## Ba3SSe2 [P-3m1]
PET-OMAD-S (machine-learned potential) results
modulus of rigidity (Hill average): 21.58 GPa
Young's modulus (Voigt–Reuss–Hill average): 54.84 GPa
stiffness matrix element C11: 66.85 GPa
stiffness matrix element C12: 22.34 GPa
stiffness matrix element C13: 30.44 GPa
stiffness matrix element C33: 59.12 GPa

## Ag3Al5 [Cmm2]
EAM (force field) results
modulus of rigidity (Hill average): 28.70 GPa
Young's modulus (Voigt–Reuss–Hill average): 78.78 GPa
Poisson's ratio (Voigt–Reuss–Hill average): 0.373
longitudinal sound velocity vl (polycrystalline): 4.976 km/s
transverse elastic wave velocity in the polycrystal: 2.243 km/s
Debye characteristic temperature from elastic data: 294.7 K

## SrCu2Zn [R-3m]
SevenNet-l3i5 (machine-learned potential) results
modulus of rigidity (Hill average): 18.49 GPa
Young's modulus (Voigt–Reuss–Hill average): 48.77 GPa
stiffness matrix element C11: 107.8 GPa
stiffness matrix element C12: 53.62 GPa
stiffness matrix element C13: 17.37 GPa
stiffness matrix element C33: 53.33 GPa

## SnHg4Se5 [I-4]
MACE-MPA-0 (machine-learned potential) results
modulus of rigidity (Hill average): 2.28 GPa
Young's modulus (Voigt–Reuss–Hill average): 6.70 GPa
stiffness matrix element C11: 35.49 GPa
stiffness matrix element C12: 31.84 GPa
stiffness matrix element C13: 29.58 GPa
stiffness matrix element C33: 38.35 GPa